Computed values

When a C atom (in C2H6ClSi; bonded to 3 H and Si; one of 2 alike) of reacted SiMe2Cl2 (split into C2H6ClSi (on Ti) and Cl (on Ti)) on TiN(100) (clean surface) (adsorbed at a surface density of 0.86 × 10¹⁴ per cm²) is calculated with r2SCAN ΔSCF on r2SCAN+rVV10 geometries (remark: not checked against measurements; other products may be lower), the initial-state part of the C 1s shift (relative to C bonded to 3 H and Si in gaseous SiMe2Cl2, after adding the adsorbate-free surface's work function) is -1.66 eV.
We ran r2SCAN+rVV10 on the band of the O-H stretch of OH bonded to Si (one mode per cell) at the reacting site before the step O-SiMe3* + HfCl4 → O-HfCl3* + SiMe3Cl (earlier: SiMe3(NMe2) binds at O-H and loses NMe2 as HNMe2) on OH-terminated α-cristobalite SiO2(101) with 4.9 single Si-OH groups per nm² (simulation cell of 1.6 nm²) (remark: not checked against measurements) and found that its per-cell infrared absorption intensity for light polarized normal to the surface is 31 km/mol.
When H_i near the Si3N4/GaN(1-100) interface (0.0 Å into the GaN from interface 2, bonded to 1 N at charge +1, bonded to 1 Si at charge -1, Fermi level at the VBM of GaN, against H2 molecules) is calculated with DFT (r2SCAN) (remark: one site in one model; its depth differs with its charge; not checked against measurements), the defect formation energy E_f for q = +1 is -2.08 eV and the defect formation energy E_f for q = -1 is 3.64 eV.
When Fe segregant at the coincidence interface between Mo(110) and β-Si3N4(0001) (1 solute per 1.05 nm², 15:2 surface unit cell match, twist angle 19.5°, Si3N4 strain 3.6% and 1.5%) is calculated with DFT (r2SCAN) (remark: not checked against measurements; an idealized interface, with no sites tried inside the Si3N4), the segregation energy at the most stable site, relative to a substitutional site in bulk Mo (negative = favorable segregation) is -0.83 eV.
We ran DFT (r2SCAN) on Y on Al's site next to a vacancy of O in α-Al2O3 in R-3c (net spin 0 μB at charge +2 and 1 μB at charge +1, in a metastable form at charge +1) (remark: this method missed its lab check) and found that its (2+/+) double donor level above the valence band is 2.92 eV and its (2+/+) double donor level below the conduction band is 4.23 eV.
When the aqueous cleavage of the Si-O bond of SiF3-OSi(OH)3 (a cluster model of SiO2) by H3PO4 (no further explicit waters, etchant at 1 mol/L, associative path) is calculated with LC-ωPBE-D3(BJ)/SMD//B3LYP-D4 (remark: this method missed its lab check; the change with temperature is unreliable), the log10 of the Eyring rate constant per bond (s⁻¹) at 80 °C and 1 M etchant is 2.8 and the log10 of the Eyring rate constant per bond (s⁻¹) at 160 °C and 1 M etchant is 2.9.
We ran LAK on r2SCAN geometries on an O atom (bonded to 1 Ga and 2 Zn; to 1 Ga and 3 Zn without the defect; 2.64 Å from the defect) at an O vacancy holding one H (charge -1; as H on metal; the missing O was bonded to 4 Zn; nearest metals Zn at 1.6 Å, Zn at 1.8 Å, Zn at 2.1 Å, Zn at 2.3 Å and Zn at 3.1 Å) in gallium zinc oxide (amorphous, 1 Ga per 5 Zn) (remark: such values missed their lab check; a learned potential made the glass; it may ionize in a larger cell; metals trap two of the electrons, and in HSE06 such forms are almost never as stable as charge +1) and found that its ¹⁷O quadrupole coupling constant (C_Q) is 4.26 MHz.
When the etch step (*Ge)(*GeH)GeBr2 + HBr(g) → (*Ge)GeBr3 + *GeH2 (HBr breaking the Ge-Ge chain bond; once the site has reacted with 1 HBr) on Ge(110) with a monolayer of H (one on each outermost Ge atom) (in-plane cell area of 1.36 nm²) is calculated with r2SCAN+rVV10 (remark: not checked against measurements), the adsorption energy ΔE_ads of the unreacted species (more negative = more strongly bound) is -0.24 eV.
When CH3CCH on Al/Ru-terminated RuAl(110) is calculated with RPBE//rev-vdW-DF2 (remark: the same calculation in rev-vdW-DF2 missed its lab check on binding energies), the adsorption Gibbs free energy ΔG_ads(T, p) at T = 200 °C and p = 10 Pa, harmonic approximation is -0.78 eV, the adsorption Gibbs free energy ΔG_ads(T, p) at T = 300 °C and p = 10 Pa, harmonic approximation is -0.51 eV and the adsorption Gibbs free energy ΔG_ads(T, p) at T = 400 °C and p = 10 Pa, harmonic approximation is -0.24 eV.
When an O atom (bonded to 4 In; 3.51 Å from the defect) at interstitial H (charge +1; as a hydroxyl; nearest metals In at 2.6 Å, In at 2.7 Å, In at 2.7 Å, In at 2.9 Å and In at 2.9 Å) in amorphous In2O3 is calculated with HSE06 on r2SCAN geometries (remark: such values missed their lab check; a learned potential made the glass), the ¹⁷O quadrupole coupling constant (C_Q) is 3.16 MHz.
When the reaction SiBrI* → SiBr* + I* on Si/Ti-terminated C54-TiSi2(131) (axes a < b < c) is calculated with rev-vdW-DF2 (remark: this method missed its lab check; a bond is so stretched that an adsorbate may be little more than its pieces; the saddle has no imaginary mode on a rigid slab; further bonds break past the saddle; the top lies below the separated reactants or products), the intrinsic activation energy of the surface step, from the adsorbed reactant is 0.04 eV.
When Al(dmap)(CH3)2 adsorbed on Al/Ni-terminated NiAl(110) precovered with 2.4 dmap per nm² (1.64 nm² cell, dmap: 1-dimethylamino-2-propoxide) is calculated with rev-vdW-DF2 (remark: this method missed its lab check on clean surfaces; the layer has a lower arrangement that the search missed), the energy of adsorption (negative = exothermic) is -0.53 eV.